Calculated properties

a calculation of effective masses (r2SCAN on HSE06's structure, without spin-orbit coupling) predicts that RbCO<sub>2</sub>N<sub>4</sub> (C2/c, No. 15) (remark: or more) has an electron mass in the heaviest direction of 50 mₑ and a hole mass in the heaviest direction of 50 mₑ.